Calculations on Pb3(B3O7)(NO3) in Pnma with r2SCAN yield a cohesive energy per atom of 5.28 eV/atom.